aqueous half-reaction [Pt(OH)2(H2O)4]²⁺ + 2 e⁻ ⇌ [Pt(OH)2(H2O)2] + 2 H2O by r2SCAN-D4/SMD//B3LYP-D4 with no outer waters and a literature proton hydration energy (remark: the same calculation in ωB97M-V/SMD missed its lab check; the method's mean absolute error on like measurements is 0.26 V) -> standard redox potential (vs. SHE) 0.94 V
aqueous half-reaction [CrCl2(H2O)4]⁺ + e⁻ ⇌ [CrCl2(H2O)3] + H2O by LC-ωPBE-D3(BJ)/SMD//B3LYP-D4 with no outer waters and a literature proton hydration energy (remark: the same calculation in ωB97M-V/SMD missed its lab check; the method's mean absolute error on like measurements is 0.44 V) -> standard redox potential (vs. SHE) 0.12 V
the aqueous half-reaction [Cu(C2F3O2)(H2O)5]⁺ + e⁻ ⇌ [Cu(C2F3O2)(H2O)3] + 2 H2O, ligand, in any protonation state: trifluoroacetate by r2SCAN-D4/SMD//B3LYP-D4 with no outer waters and a literature proton hydration energy (remark: the same calculation in ωB97M-V/SMD missed its lab check; the method's mean absolute error on like measurements is 0.26 V) -> standard redox potential (vs. SHE) 0.13 V
aqueous half-reaction [Fe(NO3)(H2O)5]²⁺ + e⁻ ⇌ [Fe(NO3)(H2O)5]⁺, ligand, in any protonation state: nitrate by PBE0-D3(BJ)/SMD//B3LYP-D4 with 12 explicit outer waters (remark: the method's mean absolute error on like measurements is 0.19 V) -> standard redox potential (vs. SHE) 0.90 V